| Formula | Case | Method | Remark | Normal stress (at 15% strain) [GPa] | Normal stress (at 18% strain) [GPa] | Normal stress (at 21% strain) [GPa] |
|---|---|---|---|---|---|---|
| Σ3 symmetric tilt grain boundary in fcc Ir with boundary plane (112) and tilt axis [1-10] | 0 K tensile test along the boundary normal without Poisson contraction, 32-site bicrystal, smallest width 2.7 Å, boundary separation 13 Å, cutoff energy 450 eV, strain referenced to the pristine bicrystal length, tensile positive | r2SCAN meta-GGA | not fully relaxed | 24.9 | 23.5 | 25.0 |